Relaxed structures from a DFT study of Ge on P's site in InP (F-43m)

They can include metastable forms and reference structures, such as a clean host or a free molecule. Learned potentials proposed many of the starting structures, and made any amorphous part.

A periodic cell (GeIn108P107, charge -1), relaxed in HSE06:
216
Lattice="0 0 17.7201 0 17.7203 0 -17.7203 0 0" pbc="T T T"
In -11.818 -0.001 0.001
In -5.891 -0.001 0.001
In -2.952 2.938 0.001
In -14.754 2.966 0.004
In -8.859 2.952 -0.001
In -5.906 5.906 -0.001
In -0.001 5.902 0.001
In -14.768 8.86 -0.001
In -2.952 8.864 0.001
In -11.814 11.814 -0.001
In -5.919 11.801 0.004
In 0 11.828 0
In -14.782 14.767 0
In -8.855 14.768 0.001
P -16.222 1.499 1.465
P -10.336 1.476 1.477
P -4.451 1.498 1.489
P -13.278 4.442 1.478
P -7.395 4.441 1.476
P -1.476 4.425 1.477
P -16.244 7.384 1.477
P -10.337 7.384 1.477
P -4.43 7.383 1.477
P -13.279 10.326 1.475
P -7.395 10.325 1.479
P -1.477 10.342 1.476
P -16.223 13.271 1.487
P -10.337 13.291 1.477
P -4.452 13.268 1.465
P -13.295 16.244 1.476
P -7.378 16.243 1.477
Ge -1.478 16.245 1.475
In -5.919 2.965 2.95
In -14.756 11.803 2.949
In -14.781 0.001 2.953
In -8.855 -0.001 2.953
In -2.957 0.004 2.958
In 0 2.939 2.953
In -11.813 2.953 2.955
In -14.768 5.907 2.955
In -8.864 5.911 2.955
In -2.952 5.902 2.952
In -11.81 8.856 2.955
In -5.906 8.86 2.955
In -0.001 8.865 2.952
In -8.86 11.814 2.955
In -2.954 11.828 2.953
In -17.718 14.764 2.956
In -11.819 14.768 2.952
In -5.892 14.767 2.954
P -13.29 1.476 4.429
P -7.386 1.48 4.434
P -16.244 4.43 4.429
P -10.337 4.431 4.432
P -4.433 4.433 4.434
P -13.289 7.383 4.432
P -7.385 7.384 4.432
P -1.477 7.384 4.429
P -16.24 10.335 4.433
P -10.337 10.336 4.432
P -4.43 10.336 4.429
P -13.288 13.287 4.433
P -7.384 13.291 4.429
P -10.337 16.244 4.429
P -1.488 1.499 4.451
P -1.466 13.27 4.45
P -16.223 16.233 4.45
P -4.452 16.255 4.452
In -11.814 0.001 5.906
In 0 0.001 5.892
In -14.769 2.952 5.905
In -8.861 2.954 5.907
In -2.949 2.965 5.919
In -11.814 5.906 5.907
In -5.907 5.908 5.907
In 0.001 5.907 5.906
In -14.767 8.86 5.907
In -8.86 8.861 5.907
In -2.955 8.86 5.906
In -11.813 11.814 5.907
In -5.905 11.815 5.905
In -0.004 11.803 5.918
In -14.756 14.772 5.918
In -8.86 14.766 5.906
In -2.954 14.767 5.892
In -5.919 17.717 5.919
P -16.245 1.476 7.384
P -10.337 1.478 7.385
P -4.433 1.48 7.387
P -13.291 4.43 7.383
P -7.384 4.431 7.385
P -1.475 4.442 7.395
P -16.242 7.383 7.385
P -10.337 7.384 7.384
P -4.432 7.384 7.385
P -13.29 10.336 7.384
P -7.384 10.337 7.383
P -1.478 10.326 7.395
P -16.24 13.288 7.386
P -10.337 13.289 7.385
P -4.43 13.291 7.384
P -13.279 16.246 7.395
P -7.395 16.242 7.395
P -1.477 16.244 7.378
In -14.768 0.001 8.86
In -8.864 0.002 8.865
In -2.952 -0.001 8.856
In -11.814 2.954 8.859
In -5.907 2.953 8.862
In 0.001 2.953 8.86
In -14.767 5.906 8.859
In -8.86 5.907 8.86
In -2.955 5.911 8.865
In -11.814 8.86 8.86
In -5.907 8.861 8.859
In 0.001 8.856 8.864
In -14.767 11.814 8.861
In -8.86 11.813 8.859
In -2.955 11.814 8.86
In -11.81 14.766 8.864
In -5.906 14.766 8.86
In -0.001 14.768 8.855
P -13.289 1.478 10.336
P -7.384 1.478 10.338
P -1.476 1.476 10.337
P -16.242 4.431 10.336
P -10.336 4.43 10.337
P -4.431 4.431 10.338
P -13.29 7.384 10.337
P -7.384 7.383 10.337
P -1.476 7.383 10.337
P -16.242 10.336 10.337
P -10.337 10.336 10.337
P -4.432 10.335 10.336
P -13.289 13.289 10.337
P -7.385 13.288 10.336
P -1.477 13.291 10.337
P -16.244 16.244 10.337
P -10.337 16.243 10.337
P -4.429 16.243 10.337
In -11.809 0.002 11.809
In -5.906 0.001 11.814
In -0.001 -0.001 11.818
In -14.767 2.954 11.812
In -8.859 2.954 11.814
In -2.954 2.952 11.814
In -11.814 5.907 11.813
In -5.907 5.906 11.815
In 0.001 5.911 11.809
In -14.767 8.861 11.814
In -8.86 8.86 11.813
In -2.955 8.856 11.809
In -11.814 11.813 11.814
In -5.907 11.813 11.812
In 0.001 11.814 11.813
In -14.768 14.766 11.813
In -8.864 14.766 11.809
In -2.952 14.768 11.819
P -16.24 1.48 13.287
P -10.336 1.478 13.289
P -4.428 1.475 13.291
P -13.289 4.431 13.289
P -7.383 4.429 13.291
P -1.478 4.441 13.279
P -16.242 7.384 13.289
P -10.336 7.383 13.29
P -4.431 7.382 13.289
P -13.291 10.337 13.29
P -7.384 10.336 13.289
P -1.475 10.325 13.278
P -16.244 13.291 13.29
P -10.337 13.288 13.289
P -4.434 13.286 13.287
P -13.278 16.242 13.278
P -7.395 16.245 13.279
P -1.476 16.243 13.295
In -8.859 0.001 14.768
In -2.953 -0.001 14.783
In -11.812 2.954 14.766
In -5.905 2.951 14.769
In -0.004 2.965 14.755
In -14.767 5.908 14.766
In -8.859 5.906 14.766
In -2.954 5.906 14.768
In -11.814 8.861 14.766
In -5.907 8.859 14.766
In 0.001 8.86 14.767
In -14.769 11.815 14.768
In -8.861 11.813 14.766
In -2.95 11.801 14.754
In -11.813 14.766 14.767
In -5.918 14.771 14.755
In 0 14.767 14.781
In -14.754 17.717 14.754
P -13.286 1.48 16.24
P -7.383 1.475 16.245
P -1.464 1.497 16.223
P -16.24 4.433 16.24
P -10.336 4.431 16.242
P -4.429 4.429 16.245
P -13.289 7.384 16.242
P -7.384 7.382 16.242
P -1.476 7.383 16.244
P -16.245 10.336 16.244
P -10.337 10.335 16.242
P -4.434 10.334 16.24
P -13.29 13.291 16.244
P -7.386 13.286 16.24
P -1.488 13.268 16.221
P -10.336 16.243 16.244
P -4.451 16.231 16.223
P -16.221 16.255 16.221
In -17.714 0.003 17.717
In -11.809 5.911 17.718
In -8.864 8.856 17.718
In -2.956 14.761 17.717

A periodic cell (GeIn108P107, net moment 1 μB), relaxed in HSE06:
216
Lattice="0 0 17.7201 0 17.7203 0 -17.7203 0 0" pbc="T T T"
In -5.911 0 -0.001
In -14.768 2.951 0.001
In -8.865 2.951 0
In -2.958 2.959 -0.002
In -11.815 5.904 0
In 0.001 5.905 -0.001
In -14.767 8.857 0.001
In -8.862 8.857 -0.001
In -11.812 11.81 0.003
In -8.861 14.767 0.001
In -11.819 17.717 0.003
P -1.477 10.293 1.434
P -4.462 13.286 1.442
P -16.249 1.474 1.48
P -10.341 1.473 1.477
P -4.437 1.485 1.472
P -13.291 4.426 1.477
P -7.389 4.43 1.474
P -1.478 4.431 1.476
P -16.242 7.379 1.476
P -10.339 7.382 1.475
P -4.434 7.378 1.471
P -13.29 10.335 1.477
P -7.386 10.334 1.473
P -16.246 13.268 1.475
P -10.337 13.289 1.478
P -13.297 16.237 1.483
P -7.384 16.243 1.477
P -1.505 16.266 1.454
In -5.905 8.86 2.949
In -2.948 11.803 2.868
In -17.686 14.839 2.879
In -14.767 0.003 2.955
In -8.861 -0.001 2.953
In -2.971 0.013 2.962
In -11.815 2.951 2.952
In -5.911 2.958 2.953
In -0.004 2.957 2.956
In -14.766 5.905 2.953
In -8.862 5.907 2.951
In -2.954 5.909 2.953
In -17.717 8.861 2.954
In -11.812 8.859 2.954
In -14.767 11.798 2.97
In -8.857 11.813 2.954
In -11.813 14.762 2.958
In -5.9 14.767 2.953
P -13.291 1.476 4.436
P -7.398 1.491 4.427
P -1.48 1.48 4.432
P -16.243 4.431 4.431
P -10.338 4.429 4.428
P -4.431 4.432 4.429
P -13.276 7.369 4.428
P -7.384 7.383 4.428
P -1.475 7.384 4.429
P -16.215 10.301 4.442
P -10.335 10.337 4.429
P -4.42 10.342 4.412
P -13.291 13.286 4.434
P -7.38 13.292 4.428
P -10.337 16.242 4.431
P -4.462 16.278 4.435
Ge -1.506 13.248 4.472
P -16.248 16.244 4.451
In -5.928 0.024 5.91
In -0.01 0.012 5.923
In -14.766 2.959 5.91
In -8.866 2.96 5.909
In -2.957 2.957 5.911
In -11.805 5.903 5.909
In -5.905 5.911 5.906
In 0.001 5.909 5.908
In -14.745 8.836 5.912
In -8.854 8.865 5.906
In -2.945 8.873 5.902
In -17.671 11.79 5.93
In -11.812 11.809 5.911
In -5.886 11.824 5.896
In -14.767 14.75 5.922
In -8.857 14.767 5.907
In -2.948 14.85 5.918
In -11.812 17.717 5.91
P -16.239 1.483 7.388
P -10.337 1.478 7.385
P -4.436 1.484 7.389
P -13.285 4.43 7.386
P -7.384 4.435 7.383
P -1.476 4.432 7.384
P -16.238 7.376 7.389
P -10.33 7.385 7.382
P -4.426 7.39 7.378
P -13.284 10.331 7.389
P -7.371 10.345 7.375
P -1.462 10.319 7.401
P -16.215 13.278 7.42
P -10.335 13.291 7.383
P -4.421 13.308 7.379
P -13.29 16.243 7.385
P -7.386 16.247 7.386
P -1.478 16.285 7.428
In -2.945 11.818 8.847
In -14.767 -0.001 8.863
In -8.862 0.001 8.862
In -2.959 0.028 8.887
In -11.813 2.952 8.863
In -5.911 2.96 8.862
In 0.001 2.958 8.864
In -14.762 5.903 8.864
In -8.858 5.909 8.861
In -2.954 5.911 8.858
In -17.715 8.846 8.874
In -11.806 8.858 8.862
In -5.903 8.864 8.856
In -14.745 11.807 8.884
In -8.854 11.814 8.855
In -17.717 14.766 8.859
In -11.812 14.766 8.861
In -5.906 14.771 8.861
P -13.29 1.476 10.339
P -7.386 1.479 10.337
P -16.24 4.429 10.341
P -10.336 4.431 10.337
P -4.432 4.435 10.336
P -13.285 7.382 10.338
P -7.381 7.387 10.333
P -1.477 7.374 10.346
P -16.238 10.33 10.344
P -10.33 10.337 10.334
P -4.426 10.342 10.33
P -7.384 13.292 10.337
P -1.475 13.291 10.336
P -16.242 16.244 10.341
P -10.339 16.245 10.338
P -4.434 16.249 10.342
P -1.473 1.494 10.354
P -13.276 13.292 10.351
In -11.815 -0.001 11.816
In -5.913 0.003 11.815
In 0.001 0.001 11.815
In -14.766 2.951 11.816
In -8.862 2.954 11.814
In -2.958 2.963 11.819
In -17.718 5.902 11.818
In -11.812 5.905 11.815
In -5.909 5.909 11.811
In -14.762 8.855 11.817
In -8.858 8.859 11.811
In -2.954 8.861 11.809
In -11.805 11.811 11.816
In -5.905 11.814 11.809
In 0.001 11.812 11.81
In -14.766 14.767 11.814
In -8.863 14.769 11.813
In -2.954 14.767 11.811
P -16.243 1.475 13.294
P -10.339 1.476 13.291
P -4.435 1.481 13.289
P -13.289 4.428 13.292
P -7.385 4.431 13.289
P -1.476 4.429 13.291
P -16.239 7.379 13.291
P -10.336 7.383 13.289
P -4.432 7.384 13.285
P -13.284 10.334 13.29
P -7.385 10.337 13.285
P -1.476 10.335 13.288
P -16.243 13.289 13.289
P -10.338 13.292 13.291
P -4.431 13.291 13.288
P -13.291 16.243 13.294
P -7.39 16.246 13.29
P -1.478 16.244 13.289
In -14.768 -0.002 14.769
In -8.865 0 14.769
In -2.958 0.001 14.76
In -11.815 2.951 14.768
In -5.912 2.953 14.767
In 0.001 2.955 14.765
In -14.766 5.903 14.769
In -8.862 5.905 14.766
In -2.958 5.901 14.757
In -11.813 8.857 14.768
In -5.911 8.858 14.76
In 0.001 8.856 14.761
In -14.766 11.81 14.761
In -8.866 11.811 14.76
In -2.957 11.809 14.762
In -11.815 14.768 14.769
In -5.912 14.767 14.761
In -0.004 14.764 14.763
P -13.293 1.473 16.247
P -7.388 1.477 16.243
P -1.485 1.484 16.236
P -16.243 4.426 16.245
P -10.339 4.428 16.243
P -4.435 4.431 16.239
P -13.289 7.381 16.244
P -7.386 7.383 16.24
P -1.473 7.366 16.226
P -16.239 10.332 16.236
P -10.337 10.335 16.242
P -4.436 10.331 16.235
P -13.291 13.284 16.244
P -7.398 13.293 16.229
P -1.48 13.288 16.239
P -16.249 16.24 16.246
P -10.341 16.243 16.247
P -4.437 16.249 16.235
In -0.002 0.016 17.704
In -5.913 5.905 17.717
In -2.959 8.833 17.691
In -5.928 11.81 17.696
In -0.01 11.797 17.707
In -14.766 14.765 17.716
In -2.971 14.759 17.706

A periodic cell (GeIn108P107, charge -1), relaxed in HSE06:
216
Lattice="0 0 17.7201 0 17.7203 0 -17.7203 0 0" pbc="T T T"
In -11.812 0.001 -0.001
In -14.766 2.955 -0.001
In -8.859 2.953 -0.001
In -2.954 2.953 0
In -11.814 5.908 -0.001
In -5.907 5.906 -0.001
In 0.002 5.907 0
In -14.768 8.862 0.001
In -8.861 8.86 -0.001
In -11.813 11.813 0
In 0 11.814 0.014
In -8.859 14.768 0
In -2.952 14.766 0.015
In -5.904 17.718 0.002
P -16.24 1.48 1.472
P -10.336 1.478 1.474
P -4.428 1.476 1.477
P -13.288 4.431 1.474
P -7.384 4.429 1.474
P -1.476 4.43 1.477
P -16.244 7.384 1.477
P -10.337 7.382 1.474
P -4.433 7.381 1.472
P -13.29 10.338 1.477
P -7.386 10.333 1.472
P -1.488 10.315 1.454
P -16.222 13.302 1.454
P -10.336 13.29 1.477
P -4.45 13.278 1.456
P -13.287 16.248 1.472
P -7.382 16.242 1.477
P -1.464 16.265 1.455
In -2.956 11.809 2.949
In -17.715 14.77 2.95
In -14.754 0.013 2.956
In -8.859 -0.001 2.952
In -0.001 2.949 2.954
In -11.809 2.958 2.951
In -5.905 2.953 2.952
In -14.767 5.907 2.951
In -8.864 5.903 2.951
In -2.952 5.912 2.954
In -5.919 8.848 2.956
In -11.813 8.861 2.951
In 0 8.875 2.952
In -14.781 11.814 2.952
In -8.855 11.815 2.954
In -11.818 14.766 2.954
In -5.891 14.767 2.953
In -2.952 17.705 2.953
P -13.278 1.489 4.431
P -7.395 1.488 4.428
P -1.476 1.472 4.43
P -16.244 4.431 4.429
P -10.337 4.43 4.429
P -4.429 4.43 4.429
P -13.279 7.372 4.427
P -7.395 7.372 4.431
P -1.477 7.389 4.429
P -16.223 10.317 4.44
P -10.337 10.338 4.429
P -4.452 10.316 4.418
P -13.295 13.291 4.429
P -7.378 13.29 4.43
Ge -1.478 13.291 4.428
P -10.336 16.243 4.429
P -16.221 16.266 4.418
P -4.45 16.264 4.441
In -11.813 0 5.907
In -5.918 0.012 5.902
In -2.952 2.949 5.905
In -14.767 2.954 5.907
In -8.864 2.958 5.907
In -11.809 5.903 5.907
In -5.906 5.907 5.907
In -0.001 5.912 5.905
In -14.755 8.849 5.902
In -8.86 8.861 5.907
In -2.953 8.875 5.906
In -17.717 11.811 5.909
In -11.818 11.815 5.905
In -5.892 11.814 5.906
In -14.781 14.768 5.906
In -8.855 14.766 5.905
In -2.956 14.771 5.911
In 0 17.706 5.906
P -16.244 1.477 7.382
P -10.337 1.478 7.385
P -4.433 1.48 7.386
P -13.289 4.43 7.384
P -7.385 4.431 7.385
P -1.476 4.431 7.382
P -16.24 7.381 7.386
P -10.336 7.383 7.384
P -4.429 7.384 7.382
P -13.288 10.334 7.386
P -7.383 10.338 7.382
P -1.466 10.317 7.403
P -16.223 13.28 7.403
P -10.337 13.291 7.382
P -4.452 13.302 7.404
P -13.29 16.243 7.382
P -7.386 16.247 7.386
P -1.488 16.266 7.405
In -2.953 11.814 8.844
In 0 14.768 8.845
In -14.768 -0.001 8.858
In -8.861 0.001 8.86
In -2.95 0.013 8.872
In -11.814 2.953 8.86
In -5.907 2.955 8.86
In 0.001 2.954 8.859
In -14.767 5.907 8.859
In -8.859 5.908 8.86
In -2.954 5.907 8.859
In -0.004 8.849 8.871
In -11.813 8.861 8.859
In -5.905 8.862 8.858
In -14.755 11.818 8.871
In -8.86 11.813 8.859
In -11.813 14.769 8.859
In -5.919 14.764 8.872
P -13.29 1.477 10.336
P -7.384 1.478 10.337
P -1.474 1.489 10.348
P -16.242 4.43 10.337
P -10.337 4.43 10.337
P -4.432 4.431 10.338
P -13.289 7.383 10.337
P -7.383 7.384 10.336
P -1.478 7.372 10.347
P -16.24 10.334 10.338
P -10.336 10.335 10.337
P -4.429 10.338 10.336
P -13.279 13.293 10.347
P -7.395 13.289 10.348
P -1.477 13.291 10.331
P -16.244 16.243 10.336
P -10.337 16.246 10.338
P -4.433 16.248 10.339
In -11.814 0.001 11.812
In -5.907 0.001 11.814
In 0.002 0 11.813
In -14.766 2.953 11.812
In -8.86 2.954 11.813
In -2.955 2.958 11.817
In -11.814 5.907 11.812
In -5.907 5.908 11.812
In 0.001 5.903 11.817
In -14.767 8.861 11.813
In -8.859 8.86 11.812
In -2.954 8.861 11.812
In -11.809 11.813 11.817
In -5.906 11.813 11.813
In -0.001 11.815 11.808
In -14.767 14.769 11.812
In -8.864 14.769 11.817
In -2.952 14.766 11.808
P -16.241 1.479 13.289
P -10.336 1.477 13.29
P -4.431 1.478 13.29
P -13.289 4.43 13.289
P -7.384 4.43 13.29
P -1.476 4.43 13.289
P -16.242 7.383 13.29
P -10.337 7.383 13.289
P -4.432 7.382 13.289
P -13.289 10.336 13.29
P -7.385 10.335 13.289
P -1.476 10.338 13.289
P -16.244 13.291 13.289
P -10.337 13.29 13.289
P -4.429 13.29 13.29
P -13.288 16.246 13.289
P -7.384 16.246 13.29
P -1.476 16.243 13.29
In -14.766 0.001 14.765
In -8.859 0.001 14.767
In -2.954 -0.001 14.767
In -11.813 2.954 14.766
In -5.907 2.953 14.767
In 0.002 2.958 14.762
In -14.766 5.908 14.767
In -8.86 5.907 14.766
In -2.955 5.903 14.762
In -11.814 8.86 14.767
In -5.907 8.86 14.765
In 0.002 8.861 14.766
In -14.767 11.813 14.766
In -8.864 11.813 14.762
In -2.952 11.815 14.771
In -11.809 14.769 14.762
In -5.905 14.768 14.767
In -0.001 14.766 14.771
P -13.289 1.478 16.242
P -7.382 1.476 16.243
P -1.478 1.488 16.231
P -16.241 4.431 16.241
P -10.336 4.43 16.242
P -4.431 4.429 16.242
P -13.29 7.384 16.243
P -7.384 7.383 16.242
P -1.474 7.372 16.231
P -16.244 10.338 16.242
P -10.337 10.335 16.241
P -4.433 10.334 16.24
P -13.278 13.289 16.231
P -7.395 13.292 16.231
P -1.476 13.29 16.248
P -16.24 16.248 16.24
P -10.336 16.246 16.242
P -4.428 16.242 16.243
In -0.003 0.012 17.708
In -2.95 8.848 17.707
In -5.918 11.818 17.708
In -14.754 14.764 17.707
